First-principles data

non-crystalline In–Ga–Zn oxide with [In]:[Ga]:[Zn] = 5:1:6, O atom (bonded to 3 In; to 4 In without the defect; 3.22 Å from the defect) at an O vacancy holding one H (charge +1; as H on metal; the missing O was bonded to 1 In, 1 Ga and 1 Zn; nearest metals Ga at 1.8 Å, Zn at 2.0 Å, In at 2.5 Å, Zn at 3.3 Å and In at 3.8 Å); HSE06 on r²SCAN geometries (remark: such values missed their lab check; a learned potential made the glass); C_Q (e²qQ/h) of ¹⁷O 4.37 MHz
pristine iridium (111) substrate, C atom (bonded to H, 2 C and Pt, and to Ir of the surface) of intact adsorbed Pt(MeCp)Me3, surface coverage 0.98 nm⁻²; r²SCAN on r²SCAN+rVV10 geometries; atoms-in-molecules (AIM) charge on C in the ground state -0.19 e; Bader charge on C in the core-hole state, including the charge of the hole -1.04 e; screening electrons gained by the adsorbate with the core hole (Bader count, which overstates charge transfer) 0.89
amorphous In-Ga-Zn oxide (In:Ga:Zn = 1:1:4), Ga atom (bonded to 4 O; 3.58 Å from the defect) at interstitial H (charge -1; as H on metal; nearest metals In at 1.8 Å, In at 2.0 Å, Zn at 3.0 Å, Zn at 3.0 Å and Zn at 3.2 Å); r2SCAN (remark: not checked against measurements; a learned potential made the glass; usually not the lowest form at this charge; includes a lasting rearrangement of the glass; without the cell's charged background, about 0.2 eV higher per unit of positive charge; with the core hole its sign may differ); initial-state Ga 1s core-level shift (CLS) from the mean Ga binding energy in the defect-free film -0.35 eV; change in the atom's initial-state Ga 1s binding energy on introducing the defect -0.03 eV
gas-phase silyl-transfer TS leading from the reactants MoO₂F₂ and SiH₄ to the products MoO₂(SiH₃)F and HF, on the S = 0 spin surface; ωB97X-D3(BJ); bond-breaking Mo···F distance 2.13 Å; Mayer bond order of the breaking Mo–F bond 0.38; bond-breaking H···Si distance 1.85 Å; Mayer bond order of the breaking H–Si bond 0.29; d(Mo–Si) of the forming bond 2.75 Å; Mayer bond order of the developing molybdenum–silicon bond 0.66
monoclinic ZrO₂, C-for-O substitution (CO), charge -1, spin 1/2, on the O site with 4 Zr at a mean 2.21 Å, about C1 symmetry, nucleus: O with 3 Zr at 2.05 to 2.17 Å, 2.96 Å from the atom with the most spin; HSE06 (remark: this charge is never the stable one); smallest-magnitude principal value of the ¹⁷O hyperfine tensor -3.18 MHz; principal component of A(¹⁷O) with the second-largest magnitude -3.28 MHz; ¹⁷O principal hyperfine coupling constant (largest in magnitude) -13.7 MHz; core correction A1c to the ¹⁷O Fermi-contact hyperfine coupling 2.70 MHz
β-Si₃N₄(0001) with 6.0 surface NH₂ and 6.0 surface NH species per square nanometre, reaction N-Hf(NMe2)3* + NH3 → N-Hf(NH2)(NMe2)2* + HNMe2 (co-reactant's ligand exchange; following N-H* + Hf(NMe2)4 → N-Hf(NMe2)3* + HNMe2; the grafted Hf is bonded to one NH and one NH2 of the surface), 1.50 nm² surface cell; r²SCAN+rVV10 (remark: not checked against measurements); E_ads before reaction (negative = bound) -0.74 eV; energy change on going from the separated reactants to the separated products 0.14 eV; energy change from the separated reactants to the separated products, at the energetically preferred site found -0.05 eV; reaction energy from separated reactants to adsorbed products, before desorption -0.19 eV; desorption energy of the volatile product 0.33 eV
GaN, Ir-for-Ga substitution (IrGa), spin-polarized, total moment 0 μB at charge state +2 and 1 μB at charge state +1; HSE06 (remark: such values missed their lab check); reorganization energy in charge state +2, from the optimized geometry of charge state +1 0.62 eV; Huang–Rhys S of the final charge state +2 after a vertical transition at the geometry of charge state +1 14; effective mode energy in charge state +2, one-dimensional +2/+1 configuration coordinate 39 meV; reorganization energy in charge state +1, from the optimized geometry of charge state +2 0.65 eV; Huang–Rhys S of the final charge state +1 after a vertical transition at the geometry of charge state +2 14; effective mode energy in charge state +1, one-dimensional +2/+1 configuration coordinate 40 meV
disordered RuO₂ layer on Ru(0001), with 3.8 OH per nm² (a model of ruthenium's native oxide), reaction Ru(tmm)(CO)3 → Ru(tmm)(CO)2* + CO (Ru(tmm)(CO)3 = tricarbonyl(trimethylenemethane)ruthenium) at a full inhibitor layer of (dimethylamino)trimethylsilane (bound by SiMe3(NMe2) + H* → SiC3H9* + C2H7N; 2.5 per nm²), 1.57 nm² slab cell, gas phase at 10 Pa; transition-state theory on rev-vdW-DF2//r²SCAN+rVV10 (remark: not checked against measurements; a surface atom is drawn up, over an unknown barrier; from a constrained structure, not a true saddle; its electronic state is in doubt; one patch of a glass that a learned potential made; the true top may be higher; with estimated vibrations); log10 of the net rate per site in s⁻¹ at 150 °C, ignoring competing reactions -23.8; log10 of the net rate per site in s⁻¹ at 250 °C, ignoring competing reactions -19.5; log10 of the net rate per site in s⁻¹ at 350 °C, ignoring competing reactions -16.5
the gas-phase reaction InH2(NEt2) → InH2(NHEt) + C2H4; PBE0-D3(BJ) (remark: not checked against measurements); reaction enthalpy at 298 K 86.3 kJ/mol; entropy of reaction, ΔS_rxn (T = 298 K, P = 1 bar) 166 J/(mol K)
monoclinic HfO₂ in P2₁/c, No. 14, Te-for-O substitution (TeO), O site with Hf coordination number 3 and average bond distance 2.08 Å, supercell moment 1 μB for charge +1, 0 μB for charge 0; HISS (remark: it has rearranged away from the named sites; one charge is never the lowest (negative U); such values missed their lab check); reorganization energy in charge state +1, from the optimized geometry of charge state 0 1.04 eV; Huang–Rhys S of the final charge state +1 after a vertical transition at the geometry of charge state 0 37; effective mode energy in charge state +1, one-dimensional +1/0 configuration coordinate 22 meV; reorganization energy in charge state 0, from the optimized geometry of charge state +1 1.20 eV; Huang–Rhys S of the final charge state 0 after a vertical transition at the geometry of charge state +1 42; effective mode energy in charge state 0, one-dimensional +1/0 configuration coordinate 24 meV
free pair of neutral zinc and lead atoms, lowest-lying state found, measured from the free-atom dissociation limit; scalar-relativistic CCSD(T) (remark: not checked against measurements); interatomic potential at 0.8 Å 531.5 eV; interatomic potential at 0.9 Å 331.3 eV; interatomic potential at 1 Å 209.6 eV
polar orthorhombic (Pca21) HfO₂ with Mg on 3.12% of the cation sites and compensating vacancies on 1.56% of the O sites, coherently strained (111) film, +3% biaxial, disorder represented by one Hf₃₁MgO₆₃ quasirandom cell, single ferroelectric domain, 1-axis long, 3-axis parallel to the fluorite-referenced polarization; r2SCAN (remark: not checked against measurements; functionals disagree widely); piezoelectric modulus e33 -2.18 C/m2